Calculated properties

Task: estimate the PET-OMat-S (machine-learned potential) result for a sheet of SnCdSSe (+1.6% biaxial strain in its plane).
Answer: lowest q = 0 optical phonon frequency ν<sub>opt</sub> (minus sign if imaginary) 65.32 cm⁻¹

Task: estimate the MACE-MPA-0 (machine-learned potential) result for cubic BaMgZrTiO<sub>6</sub> (space group F-43m).
Answer: lowest q = 0 optical phonon frequency ν<sub>opt</sub> (minus sign if imaginary) -246.8 cm⁻¹

Q: What does PET-OMat-S (machine-learned potential) give for monoclinic ZrTaSi<sub>2</sub> (space group P2<sub>1</sub>/m)?
A: The lowest q = 0 optical phonon frequency ν<sub>opt</sub> (minus sign if imaginary) is 112.0 cm⁻¹.

Task: estimate the PET-OMat-S (machine-learned potential) result for 1T-RhTe2 (space group P-3m1).
Answer: lowest q = 0 optical phonon frequency ν<sub>opt</sub> (minus sign if imaginary) 103.8 cm⁻¹

Q: What does PBE give for a two-dimensional crystal of ZrSeTe?
A: The lowest q = 0 optical phonon frequency ν<sub>opt</sub> (minus sign if imaginary) is 65.98 cm⁻¹.

Q: What does PBE give for a two-dimensional crystal of WPI?
A: The lowest q = 0 optical phonon frequency ν<sub>opt</sub> (minus sign if imaginary) is 81.83 cm⁻¹.

Q: What does PBE give for cubic LiRuIn<sub>2</sub> (space group Fm-3m) (+3% biaxial strain in the (110) plane)?
A: The lowest q = 0 optical phonon frequency ν<sub>opt</sub> (minus sign if imaginary) is 105.3 cm⁻¹.

Q: What does PET-MAD-S 1.6 (machine-learned potential) give for tetragonal InAuP<sub>2</sub> (space group P-4m2) (remark: doubtful: it relaxed to a cell whose proportions differ from the given one's by over 8%)?
A: The lowest q = 0 optical phonon frequency ν<sub>opt</sub> (minus sign if imaginary) is 66.89 cm⁻¹.

Task: estimate the SevenNet-0+D3(BJ) (machine-learned potential) result for rhombohedral GaS (space group R-3m) (-2.4% biaxial strain in the (0001) plane).
Answer: lowest q = 0 optical phonon frequency ν<sub>opt</sub> (minus sign if imaginary) 55.32 cm⁻¹

Q: What does r2SCAN+D4 give for hexagonal AcBr<sub>3</sub> (space group P6<sub>3</sub>/m)?
A: The lowest q = 0 optical phonon frequency ν<sub>opt</sub> (minus sign if imaginary) is 58.79 cm⁻¹, the mean electronic dielectric constant ε<sub>∞</sub> is 3.758, the directionally averaged long-wavelength refractive index is 1.939 and the extraordinary minus ordinary refractive index is 0.069.

Task: estimate the MACE-MPA-0 (machine-learned potential) result for monoclinic TaNb<sub>3</sub>V<sub>2</sub>C<sub>3</sub> (space group Cm).
Answer: lowest q = 0 optical phonon frequency ν<sub>opt</sub> (minus sign if imaginary) 104.8 cm⁻¹

Task: estimate the PBEsol result for In2GaAlP4 (space group Cm) (-3% biaxial strain in the (001) plane).
Answer: lowest q = 0 optical phonon frequency ν<sub>opt</sub> (minus sign if imaginary) 48.18 cm⁻¹